We ran DFT (PBE) on the (11-20) surface of KBiS2 (R-3m) (8.3 Å film) and found that its EA is 2.42 eV.
When the (100) surface of K2S3 (Cmc21) (14.3 Å film) is calculated with DFT (PBEsol), the EA is 3.40 eV.